{"formula": "Mg7Hg8GeSi16As32", "sg": "I-4", "xc": "r2SCANh", "magnetic moment [μ_B/atom]": 0.00}
{"formula": "InCo7N2", "sg": "Fm-3m, #225", "xc": "DFT-r2SCAN", "formation enthalpy [eV per atom]": 0.06}
{"formula": "MAX-phase GaV2N", "xc": "r2SCAN, harmonic", "minimum optical phonon frequency at q = 0 (r2SCAN, imaginary given as negative) [cm⁻¹]": 86, "highest zone-centre mode frequency from r²SCAN, neglecting LO–TO splitting [cm⁻¹]": 599, "lowest r2SCAN phonon frequency at zone-boundary points q = G/2 (negative if imaginary) [cm⁻¹]": 52, "most negative vibrational frequency with the r2SCAN meta-GGA (0 if all frequencies are real) [cm⁻¹]": 0, "highest r2SCAN phonon frequency [cm⁻¹]": 641, "⟨ω_ph⟩ (r2SCAN) [cm⁻¹]": 300}
{"formula": "Ni3RhSi8", "sg": "Pm-3m", "xc": "RPBE", "remark": "on (111)", "electrochemical double layer capacitance per unit area at the RPBE level [μF/cm²]": 14.5, "potential of zero charge (RPBE) [V]": -0.07}
{"formula": "Pd4AlSi", "sg": "Pnma", "case": "(001) surface", "xc": "DFT-r2SCAN", "E_vac − E_F [eV]": 4.56}
{"formula": "SnPd6Sc", "sg": "P4/mmm, #123", "xc": "DFT-r2SCAN", "mean atomic volume [Å3/atom]": 15.8}
{"formula": "GeSe", "sg": "Cmcm, #63", "xc": "r2SCAN+rVV10", "magnetic moment [μ_B/atom]": 0.00}
{"formula": "Mo2Na3N5 (120) surface", "sg": "I4_1, #80", "xc": "DFT-r2SCAN", "surface energy γ [J m-2]": 1.01}
{"formula": "PbMg11Cd4Te16", "sg": "I-42m", "case": "no spin", "xc": "HSEsol", "formation enthalpy [eV per atom]": -0.83}
{"formula": "InMg2PN4", "sg": "Pmn2_1, #31", "xc": "DFT-HSE06", "theoretical direct gap E_g^dir [eV]": 3.29, "theoretical SOC-corrected band gap [eV]": 3.28, "crystallographic density D_x [g/cm3]": 4.39, "E_compound − E_competing phases [meV/atom]": 26}
{"formula": "Nb8Cu2O21", "sg": "C2/m, #12", "case": "point defect Na_i", "xc": "r2SCAN, against HSE06's band edges", "depth of the donor charge transition level from the CBM [eV]": 0.27, "ionization energy of the deepest defect level, measured from the nearer band edge [eV]": 0.27}
{"formula": "BiB3O6", "sg": "C2, #5", "xc": "r2SCAN+rVV10", "magnetic moment [μ_B/atom]": 0.00}
{"formula": "Ag2ICl4", "sg": "C2/m", "xc": "r2SCAN+D4", "crystallographic density D_x [g/cm3]": 4.07, "E_compound − E_competing phases [meV/atom]": 54, "density of states at the Fermi energy [per eV per atom]": 0.62}
{"formula": "Al2Ca3P4", "sg": "C2/c, #15", "observed": "density 2.474 g/cm³ (monoclinic, 200 K, calculated from X-ray cell)", "xc": "r2SCAN+rVV10", "crystallographic density D_x [g/cm3]": 2.50, "E_compound − E_competing phases [meV/atom]": -35, "cohesive energy per atom [eV per atom]": 4.35}
{"formula": "MoFe2O4", "sg": "Cm, #8", "observed": "MoFe2O4 (inverse spinel, Fd-3m): saturation moment per atom 0.0257 μB (0 K)", "xc": "DFT-r2SCAN", "magnetic moment [μ_B/atom]": 0.00}
{"formula": "PtSnSe", "sg": "P213", "case": "(210) surface", "xc": "DFT-r2SCAN", "surface energy γ [J m-2]": 1.04}